amorphous InGaZnO₄ with a low mass density of 5.53 g cm⁻³, In atom (bonded to 6 O at 2.09 to 2.52 Å), defect-free, quenched sample 6 / LAK on r2SCAN geometries (remark: such values missed their lab check, which had only other elements; a learned potential made the glass) / ¹¹⁵In NMR quadrupolar coupling parameter C_Q: 223 MHz